Computed values

Task: estimate the CCSD(T)//ωB97X-D3(BJ) result for the gas-phase ion-pair formation e⁻ + SeCl(OSiMe3) → SeCl⁻ + OSiMe3⁺ (rearranged) + e⁻ (remark: not checked against measurements).
Answer: thermochemical threshold at 0 K 6.51 eV

Task: estimate the RPBE on r2SCAN geometries result for the recoil ejection of O from the surface of chlorinated m-HfO₂(1̄11) with 2.3 on-top Cl and 6.9 bridge-site Cl per nm² (kick along the outward normal to the O atom, which has 3 O-Hf bonds to the surface and lies 2.20 Å below the highest atom, 1.31 nm² cell at 0 K) (remark: not checked against measurements).
Answer: ΔE for removal of neutral O to infinity (all atoms frozen) 8.32 eV

Q: What does harmonic transition-state theory on RPBE//rev-vdW-DF2 give for the reaction Al(N(CH3)2)2F* → Al(N(CH3)2)F* + N(CH3)2* on Al/Ru-terminated RuAl(110)?
A: The lg(k_fwd/s⁻¹) at 200 °C is 5.3, the lg(k_fwd/s⁻¹) at 300 °C is 6.6, the lg(k_fwd/s⁻¹) at 400 °C is 7.5, the log10 kb (s⁻¹ per site, unit coverages) at 300 °C is 8.6 and the reactive sticking coefficient at 300 °C (log10) is -3.2.

Task: estimate the r2SCAN+rVV10 result for the removal of one surface atom as PO(g) on clean InP(110) surface after uptake of 8.2 O atoms/nm² (1.47 nm² cell) (remark: not checked against measurements; a rebuilt layer, which a real surface needn't reach; an upper bound).
Answer: E_removal (easiest site found, any ligands from the surface) 5.02 eV

Q: What does r2SCAN+rVV10 give for a freestanding Hf₀.₅Zr₀.₅O₂ membrane with (001) faces and 6 cation layers, derived from the monoclinic P21/c polymorph (Hf and Zr in alternate planes, 2×1 cell, bare, doped with 2 La for Hf and 1 O vacancy per 53 Å² cell, dopants in the outermost cation layer at the face with the lower vacuum level before doping) (remark: not checked against measurements; includes a lasting rearrangement of the host; the k-mesh can miss a band edge)?
A: The IP at the higher-vacuum-level face (pre-doping) is 8.11 eV, the E_vac − E_VBM at the face with the lower vacuum level before doping is 5.98 eV, the electron affinity of the surface that had the higher vacuum level before doping is 3.77 eV, the electron affinity at the face with the lower vacuum level before doping is 1.64 eV and the calculated bandgap energy (counting any surface states) is 4.34 eV.

Q: What does LC-ωPBE-D3(BJ)/SMD//B3LYP-D4 give for the aqueous cleavage of the Si-N bond of Si(OH)3-NHSiH3 (a cluster model of silicon nitride) by HF2⁻ (2 further explicit waters, etchant at 1 mol/L, associative path) (remark: this method missed its lab check; ωB97M-V's Si-N barriers are far below those from measured etch rates)?
A: The overall free-energy barrier ΔG‡ (25 °C, largest climb from the reactants or any earlier minimum) is 52.6 kJ/mol and the log10 k (Eyring, per bond, k in s⁻¹, 25 °C, 1 M etchant) is 3.6.

Q: What does HSE06 + one-dimensional multiphonon theory give for Cr on La's site in hexagonal La2O3 in P-3m1 (net spin 4 μB at charge -1 and 5 μB at charge -2, in a metastable form at charge -1) (remark: one charge is never the lowest (negative U); the spin is unsure; such values missed their lab check badly, and real capture can be far faster)?
A: The direct NMP electron capture cross section, 300 K, charge state -1 is 1.1e-15 cm², the direct NMP electron capture cross section, 150 K, charge state -1 is 5.6e-16 cm², the direct NMP electron capture cross section, 450 K, charge state -1 is 1.3e-15 cm², the direct multiphonon electron capture coefficient at 300 K for the defect in charge state -1 is 1.2e-08 cm³/s and the activation energy of the electron capture cross-section near 300 K, charge state -1 is 0.02 eV.

Task: estimate the r2SCAN on r2SCAN+rVV10 geometries result for a Co atom (bonded to H and 6 C, and to 2 Si of the surface) of intact adsorbed CoCp2 on bare (010) surface of NiSi (space group Pnma, b < a and b < c) (coverage 0.89 per nm²) (remark: the thin slab distorts; the surface is metastable, as it has a lower form; partly dissociated, with a bond stretched by over 18%; a bond of the surface opens).
Answer: initial-state Bader charge of Co (no core hole) 0.21 e, Bader charge of Co with the core hole (hole charge included) 0.16 e and adsorbate Bader electron gain in the core-hole state (overstates charge transfer) 1.01

Q: What does DFT-r2SCAN give for a Ga atom (bonded to 6 O; 3.80 Å from the defect) at interstitial H (charge -1; as a hydroxyl; nearest metals Ga at 2.3 Å, Ga at 2.5 Å, Ga at 2.5 Å, Ga at 2.6 Å and In at 3.0 Å) in non-crystalline In-Ga oxide of metal composition In:Ga = 1:2 (remark: not checked against measurements; a learned potential made the glass; metals trap two of the electrons, and in HSE06 such forms are almost never as stable as charge +1; includes a lasting rearrangement of the glass; without the cell's charged background, about 0.2 eV higher per unit of positive charge; with the core hole its sign may differ)?
A: The initial-state Ga 1s core-level binding energy shift relative to the Ga average in the defect-free film is -0.46 eV and the initial-state gallium 1s core-electron binding energy minus that of the same atom without the defect is -0.19 eV.

Task: estimate the rev-vdW-DF2 on r2SCAN+rVV10 geometries result for the reaction Si-O + HBr → Si-Br + H-O of one molecule with one Si-O bond in non-crystalline SiO₂ of normal mass density from a bond-switching simulation (at one 1.6 Å bond picked as typical, with the attacked Si bonded to 4 O, and the leaving O to 2 Si at an angle of 155° to the bond) (remark: not checked against measurements; the glass is a bond-switching model).
Answer: energy of the unreacted molecule adjacent to the bond vs. the isolated molecule and guest-free glass 0.55 eV

Task: estimate the r2SCAN+rVV10 result for the reaction Hf* + 4 F* + 4 C2H6(g) → Hf vacancy + Hf(C2H5)4(g) + 4 HF(g) at a top Hf atom (originally bonded to 6 F) on glassy HfF₄ (1.39 nm² cell) (remark: this method missed its lab check on which materials etch; one site of one small amorphous model).
Answer: overall reaction energy per removed atom 13.15 eV

Q: What does RPBE//rev-vdW-DF2 give for the reaction CH3OH* → CH2OH* + H* on Ir(111) precovered with 7.8 Cl per nm² (1.03 nm² cell) (remark: the layer rearranges into a higher form than its reference, and a lower one may exist; the barrier may be too high, as the path starts above the reactants' lowest state; the search may have missed a lower arrangement of the layer)?
A: The reverse activation barrier from the separately adsorbed products is 0.34 eV.